Simulation summary

Formula & Space group & Theory & Remark & ΔE$_{mix}$ vs. Fm$\bar{3}$m Rh and Fm$\bar{3}$m Ru [meV/atom] \\
\hline
RuRh & P4/mmm & HSEsol & doubtful: it includes the strain energy of another functional's geometry & 1.785 \\